Q: What does HSE give for Al on Zr's site in a stack of monoclinic ZrO2(010) between TiN(001) electrodes with 5.5 more O per nm² (3.4 Å from the electrode's outer plane at interface 1, in the monoclinic ZrO2, at a site bonded to 7 O, 9.2×10¹³ per cm²) (remark: one site in one model; the defect moves or rebonds away from this site; includes a wider rearrangement of the stack; a hybrid's energy for a metal is a doubtful reference; not checked against measurements)?
A: The formation energy at the electrode's Fermi level (against fcc Al and hcp Zr) is 1.40 eV.

Task: estimate the r²SCAN result for V_O defect in a stack of a-HfO2 sandwiched between TiN(111) electrodes, with added O at an areal density of 5.2 nm⁻² (1.3 Å from the electrode's outer plane at interface 1, at a site bonded to 1 Hf + 3 Ti, 8.6×10¹³ per cm²) (remark: one site in one model; the defect moves or rebonds away from this site; not checked against measurements).
Answer: formation energy at the electrode's Fermi level (against O2 molecules) 5.74 eV, scavenging energy to move this site's O into the electrode (negative if favourable) (between the electrode's inner atoms) 6.84 eV, scavenging energy to move this site's O into the electrode (negative if favourable) (in a vacancy of N that the electrode already has) 0.85 eV and energy to move this site's O to the nearer interface (negative if favourable) 0.00 eV

Q: What does LAK give for V_O defect in a stack of a-Al2O3 sandwiched between TiN(001) electrodes, with added O at an areal density of 5.2 nm⁻² (3.8 Å from the electrode's outer plane at interface 2, in the amorphous Al2O3, at a site bonded to 3 Al, 8.6×10¹³ per cm²) (remark: one site in one model; includes a wider rearrangement of the stack; not checked against measurements)?
A: The formation energy at the electrode's Fermi level (against O2 molecules) is 4.94 eV, the scavenging energy to move this site's O into the electrode (negative if favourable) (between the electrode's inner atoms) is 6.65 eV and the scavenging energy to move this site's O into the electrode (negative if favourable) (in a vacancy of N that the electrode already has) is 0.20 eV.

Task: estimate the LAK result for interstitial C in a stack of orthorhombic Hf0.5Zr0.5O2 between TiN(111) electrodes with 5.6 more O per nm² (1.4 Å from the electrode's outer plane at interface 1, 6.3×10¹³ per cm²) (remark: one site in one model; the defect moves or rebonds away from this site; not checked against measurements).
Answer: formation energy at the electrode's Fermi level (against graphite) -0.98 eV